1. non-crystalline InGaZnO₄ formed by cooling at 3 kelvin per picosecond, H atom (neighbours Zn at 1.66 Å (which has 3 O), In at 1.87 Å (5 O), Zn at 1.97 Å (4 O); nearest O at 2.45 and 2.48 Å) at an O vacancy holding one H (charge -1; as H on metal; the missing O was bonded to 1 In, 1 Ga and 2 Zn; nearest metals Zn at 1.6 Å, Zn at 1.9 Å, Ga at 2.2 Å, In at 2.6 Å and Ga at 3.0 Å): LAK on r2SCAN geometries (remark: such values missed their lab check, which had only other elements; a learned potential made the glass; metals trap two of the electrons, and in HSE06 such forms are almost never as stable as charge +1) ²H C_Q 0.040 MHz, ηQ 0.89